Computed values

compound & space group & theory & G [GPa] & modulus of elasticity in tension [GPa] \\
\hline
Ta$_2$TiC$_2$ & C2/c & r²SCAN & 105 & 275 \\
V$_3$BaO$_8$ & Cm & r²SCAN & 33 & 90 \\
PbCa$_2$SiN$_4$ & I$\bar{4}$2m & r²SCAN & 22 & 62 \\
Y2Si3O3N4 & P-421m & r²SCAN & 102 & 255 \\